DFT results

CuPd2Zr3 (Cmmm) by vdW-DF3-opt2 → density of states within about 0.2 eV of the Fermi level 1.089 states/eV per atom
Rh8Ge (I4/mmm), +1.5% biaxial strain in the (110) plane by r2SCAN → density of states within about 0.2 eV of the Fermi level 1.405 states/eV per atom, mean in-plane stress, positive in tension 3.207 GPa
Ti2ScN3 (P-3m1) by HSE03 → density of states within about 0.2 eV of the Fermi level 0.258 states/eV per atom
Li2AgIn (F-43m) by vdW-DF-cx → density of states within about 0.2 eV of the Fermi level 0.325 states/eV per atom, mean Fermi velocity 10.30 10⁵ m/s, shear modulus (Hill average) 22.06 GPa, Young's modulus (Hill average) 57.82 GPa, elastic constant C11 60.95 GPa, elastic constant C12 45.83 GPa